Calculated properties

Formula & Space group & System & Functional & Remark & Density of states within about 0.4 eV of the Fermi level [states/eV per atom] \\
\hline
SrMg6Sn2 & P4/mmm & Bi substituting for Sn, 1 in 8 & LDA & doubtful & 0.379 \\
Hf2TiTe6 & - & nanosheet & BLYP & doubtful & 0.348 \\
HfGe2 & C2/c, #15 & - & optPBE-vdW & - & 0.288 \\
Hf4AuC2S & P-6m2 & N substituting for C, 1 in 8 & GGA-PBEsol & - & 0.415 \\
Mg4Rh7As6 & Im-3m, #229 & - & r²SCAN & - & 0.333 \\
rock-salt TiC & - & Ge_{Ti}, substitution level 1/16 & GGA-PBEsol & - & 0.182 \\
LaAu3In4 & P4/mmm, #123 & Cd_{Au} (5-fold site), substitution level 1/12 & HSE & - & 0.356 \\
Co3PtAl4 & P4/mmm, #123 & Ir_{Co} (site 3 of 3), substitution level 1/12 & GGA-PBEsol & - & 0.452 \\
Ti6NO & R-3, #148 & V_{N}^0, supercell of 32 atoms & r²SCAN+rVV10 & - & 0.660 \\
ZrAlMoN3 & I4mm, #107 & - & rev-vdW-DF2 & - & 0.413 \\
modified-fluorite RuO2 & - & - & HLE17 & - & 0.559 \\
IrB3 & P6_3/mmc, #194 & V_{B}^0 (4-fold site), supercell of 32 atoms & r²SCAN+D3(BJ)+SOC & - & 0.397 \\